DFT results

1. tetragonal Ag6SiSO8 [I41/amd, #141], Ta_Ag defect (5-fold site), 1 out of 12: HSE06 computed highest occupied to lowest unoccupied eigenvalue gap 0.338 eV
2. orthorhombic AgNCO [Cmcm, #63], Si_O defect, x_Si = 8.33%: HSE06 computed highest occupied to lowest unoccupied eigenvalue gap 0.886 eV, net μ_spin per cell 2 μ_B, maximum local spin moment 0.183 μ_B
3. trigonal ordered Ga0.5Al0.5P0.75Sb0.25 [P3m1, #156], Al_Sb^0 defect, simulation box of 32 atoms: HSE06 computed highest occupied to lowest unoccupied eigenvalue gap 0.000 eV
4. K3AuSn4 [Pmmn], Sb substituting for Sn (site 2 of 2), 1 in 16: PBEsol computed highest occupied to lowest unoccupied eigenvalue gap 0.000 eV
5. monoclinic In8N3P2As3 [Pm, #6], Se_P defect (site 2 of 2), 1 out of 4: HSE06 computed highest occupied to lowest unoccupied eigenvalue gap 0.000 eV
6. zinc blende GaSb, Ag_Ga defect, x_Ag = 3.7%: r2SCAN (remark: doubtful: the moment doesn't fit the electron count, so bands are partly filled on this k-mesh) computed highest occupied to lowest unoccupied eigenvalue gap 0.000 eV
7. β-FeB4O7, Al_B defect (site 2 of 2), 1 out of 16: r²SCANh computed highest occupied to lowest unoccupied eigenvalue gap 2.600 eV, net μ_spin per cell 16 μ_B, maximum local spin moment 3.572 μ_B
8. MoOCl3 [P21/c], Ta substituting for Mo, 1 in 8: rVV10 computed highest occupied to lowest unoccupied eigenvalue gap 0.856 eV